First-principles data

Q: What does ωB97X-D3(BJ) give for gaseous In(SH)2 (name: bis(sulfanyl)indium)?
A: The ZPE is 0.495 eV, the harmonic wavenumber of the lowest-frequency vibration is 84 cm-1 and the largest harmonic wavenumber is 2758 cm-1.

Q: What does ωB97X-D3(BJ) give for gaseous GaH3(C2H4) (name: (ethylene)trihydridogallium)?
A: The ZPE is 2.021 eV.

Task: estimate the ωB97X-D3(BJ) result for gaseous InMe2(NiPr2)⁺ (doublet, cation of: (diisopropylamido)dimethylindium).
Answer: ZPE 7.266 eV

Task: estimate the ωB97X-D3(BJ) result for gaseous AsF5⁺ (doublet, in loosely held pieces, cation of: arsenic pentafluoride).
Answer: ZPE 0.316 eV, harmonic wavenumber of the lowest-frequency vibration 16 cm-1 and largest harmonic wavenumber 912 cm-1

Q: What does ωB97X-D3(BJ) give for gaseous NbF2⁻ (triplet, anion of: niobium difluoride)?
A: The ZPE is 0.081 eV.

Q: What does ωB97X-D3(BJ) give for gaseous TaCl3(OH)⁺ (singlet, cation of: trichloro(hydroxo)tantalum)?
A: The ZPE is 0.469 eV, the harmonic wavenumber of the lowest-frequency vibration is 122 cm-1 and the largest harmonic wavenumber is 3860 cm-1.

Q: What does ωB97X-D3(BJ) give for gaseous GeCl2(CO)⁻ (doublet, anion of: carbonyldichlorogermanium)?
A: The ZPE is 0.220 eV, the harmonic wavenumber of the lowest-frequency vibration is 34 cm-1 and the largest harmonic wavenumber is 1860 cm-1.

Task: estimate the ωB97X-D3(BJ) result for gaseous ZrF4(NMe3) (name: tetrafluoro(trimethylamine)zirconium).
Answer: ZPE 3.605 eV

Task: estimate the ωB97X-D3(BJ) result for gaseous SiH(NMe2)3⁺ (doublet, cation of: tris(dimethylamino)silane (3DMAS)).
Answer: ZPE 7.034 eV

Q: What does ωB97X-D3(BJ) give for gaseous SiH2I⁺ (singlet, cation of: iodosilyl radical)?
A: The ZPE is 0.455 eV.

Task: estimate the ωB97X-D3(BJ) result for gaseous CaCl⁺ (singlet, cation of: calcium monochloride).
Answer: ZPE 0.029 eV and ω_harm 467 cm-1

Task: estimate the ωB97X-D3(BJ) result for gaseous SiH(NHtBu)⁻ (doublet, anion of: (tert-butylamido)hydridosilicon) (remark: more diffuse functions might bind the anion more; the ion is at best metastable).
Answer: ZPE 3.933 eV

Task: estimate the ωB97X-D3(BJ) result for gaseous HfCp2(OMe)⁺ (singlet, cation of: bis(cyclopentadienyl)(methoxo)hafnium).
Answer: ZPE 5.789 eV

Task: estimate the ωB97X-D3(BJ) result for gaseous TaS (name: tantalum monosulfide) (remark: a ground state's spin is unsure).
Answer: ZPE 0.037 eV and ω_harm 593 cm-1

Q: What does ωB97X-D3(BJ) give for gaseous Ti(OEt)4⁺ (doublet, cation of: tetraethoxotitanium)?
A: The ZPE is 7.641 eV.

Task: estimate the ωB97X-D3(BJ) result for gaseous NiBr⁺ (triplet, cation of: nickel monobromide) (remark: a ground state's spin is unsure).
Answer: ZPE 0.021 eV and ω_harm 341 cm-1

Q: What does ωB97X-D3(BJ) give for gaseous NF3⁺ (doublet, cation of: nitrogen trifluoride)?
A: The ZPE is 0.335 eV.

Q: What does ωB97X-D3(BJ) give for gaseous Ru(EtCp)(CO) (name: carbonyl(ethylcyclopentadienyl)ruthenium)?
A: The ZPE is 4.072 eV.

Q: What does ωB97X-D3(BJ) give for gaseous SiF(OH)3 (name: fluorotrihydroxysilane)?
A: The ZPE is 1.266 eV, the harmonic wavenumber of the lowest-frequency vibration is 176 cm-1 and the largest harmonic wavenumber is 3937 cm-1.

Task: estimate the ωB97X-D3(BJ) result for gaseous SiH2FBr (name: bromofluorosilane).
Answer: ZPE 0.585 eV, harmonic wavenumber of the lowest-frequency vibration 214 cm-1 and largest harmonic wavenumber 2315 cm-1

Q: What does ωB97X-D3(BJ) give for gaseous Fe(CO)(NO)2⁺ (doublet, cation of: carbonyldinitrosyliron)?
A: The ZPE is 0.577 eV, the harmonic wavenumber of the lowest-frequency vibration is 22 cm-1 and the largest harmonic wavenumber is 2336 cm-1.

Task: estimate the ωB97X-D3(BJ) result for gaseous Mo(CO)5(PH3) (name: pentacarbonyl(phosphine)molybdenum).
Answer: ZPE 1.902 eV

Q: What does ωB97X-D3(BJ) give for gaseous POF2 (name: difluorooxophosphorus)?
A: The ZPE is 0.263 eV.

Task: estimate the ωB97X-D3(BJ) result for gaseous Au(PF3) (name: (trifluorophosphine)gold).
Answer: ZPE 0.262 eV, harmonic wavenumber of the lowest-frequency vibration 66 cm-1 and largest harmonic wavenumber 913 cm-1

Task: estimate the ωB97X-D3(BJ) result for gaseous Hf(iPr)Cl3 (name: trichloro(isopropyl)hafnium).
Answer: ZPE 2.610 eV

Q: What does ωB97X-D3(BJ) give for gaseous Si(iPr)Cl2⁺ (singlet, cation of: dichloro(isopropyl)silicon)?
A: The ZPE is 2.682 eV.

Task: estimate the ωB97X-D3(BJ) result for gaseous tmeda (name: tetramethylethylenediamine).
Answer: ZPE 6.108 eV

Q: What does ωB97X-D3(BJ) give for gaseous LaBr2⁺ (singlet, cation of: lanthanum dibromide)?
A: The ZPE is 0.039 eV.

Q: What does ωB97X-D3(BJ) give for gaseous InEt(hmds)⁻ (singlet, anion of: (bis(trimethylsilyl)amido)(ethyl)indium)?
A: The ZPE is 7.940 eV.

Task: estimate the ωB97X-D3(BJ) result for gaseous SiS2⁻ (doublet, anion of: silicon disulfide).
Answer: ZPE 0.092 eV

Task: estimate the ωB97X-D3(BJ) result for gaseous InH2(NHtBu) (name: (tert-butylamido)dihydridoindium).
Answer: ZPE 4.104 eV

Q: What does ωB97X-D3(BJ) give for gaseous AsH2Br (name: bromoarsine)?
A: The ZPE is 0.455 eV.